{"compound": "reaction N2H4* → 2 NH2* on Ru(0001) precovered with 1.3 (EtCp) per nm²", "system": "periodic surface cell of 1.59 square nanometres", "method": "r2SCAN+rVV10//rev-vdW-DF2", "remark": "not checked against measurements", "reaction energy at infinite separation of the adsorbed species [eV]": -1.72}
{"compound": "reaction Mo(acac)* + O* → Mo(CH3C(O)CHC(CH2)O)* + OH* on Mo(111)", "system": "acac: acetylacetonate", "method": "rev-vdW-DF2", "remark": "this method puts whole depositions too far uphill", "reaction energy at infinite separation of the adsorbed species [eV]": 0.04}